adsorption system BH2OC(CH3)(CHC(CH3)(O)) on molybdenum (110) by detailed balance with unit sticking on r2SCAN+rVV10//rev-vdW-DF2 (remark: the same calculation in rev-vdW-DF2 missed its lab check on binding energies) -> log10 k_des(200 °C) in s⁻¹ -22.0, log10 k_des(300 °C) in s⁻¹ -14.6, log10 k_des(400 °C) in s⁻¹ -9.5